Computed values

B2GP-PLYP-D3(BJ)//ωB97X-D3(BJ) run on gas-phase ion-pair formation e⁻ + PMe2(OiPr) → PMe(OiPr)⁺ + CH3⁻ + e⁻ (remark: not checked against measurements) finished: thermochemical threshold energy at 0 K = 9.84 eV
B2GP-PLYP-D3(BJ)//ωB97X-D3(BJ) run on the gas-phase dissociative electron attachment e⁻ + YEt2(NH2) → YEt(NH2)⁻ + C2H5 (remark: not checked against measurements) finished: thermochemical threshold energy at 0 K = 1.85 eV
CCSD(T)//ωB97X-D3(BJ) run on gas-phase dissociative ionization e⁻ + AlCl2(NMe2) → AlCl2 + NMe2⁺ (rearranged) + 2 e⁻ (remark: not checked against measurements) finished: thermochemical threshold energy at 0 K = 9.81 eV
ωB97M-V//ωB97X-D3(BJ) run on the gas-phase dissociative electron attachment e⁻ + Co(MeCp)(chd) → Co(chd) + MeCp⁻, chd: 1,3-cyclohexadiene (remark: not checked against measurements; the double hybrid and the other functionals disagree; a ground state's spin is unsure) finished: thermochemical threshold energy at 0 K = 2.57 eV
CCSD(T)//ωB97X-D3(BJ) run on gas-phase ion-pair formation e⁻ + GaMe3(NHMe2) → GaMe3⁻ + HNMe2⁺ + e⁻ (remark: not checked against measurements) finished: thermochemical threshold energy at 0 K = 9.35 eV
B2GP-PLYP-D3(BJ)//ωB97X-D3(BJ) run on the gas-phase dissociative electron attachment e⁻ + YCp2H → YCp2⁻ + H (remark: not checked against measurements) finished: thermochemical threshold energy at 0 K = 2.81 eV
PBE0-D3(BJ)//ωB97X-D3(BJ) run on the gas-phase ion-pair formation e⁻ + Y(OEt)3 → Y(OEt)2⁺ + OEt⁻ + e⁻ (remark: not checked against measurements) finished: thermochemical threshold energy at 0 K = 8.38 eV
B2GP-PLYP-D3(BJ)//ωB97X-D3(BJ) run on gas-phase ion-pair formation e⁻ + Sc(OH)(OiPr)2 → Sc(OiPr)2⁺ + OH⁻ + e⁻ (remark: not checked against measurements) finished: thermochemical threshold energy at 0 K = 9.21 eV